Compound, Space group, System, Method, ΔHf (EF = E_VBM + Eg/2) [eV]
La₄Si₂O₇Se₃, I4₁/amd, "H in an interstitial position, in the growth that favours it most", r2SCAN with HSE06 band edges, 1.53